compound  symmetry  theory  total magnetic moment per atom [μB/atom]
PdFe2Cu2Ni2  P-1, #2  BEEF-vdW  1.0
PbFCl-type HoSF  -  EV93  1.3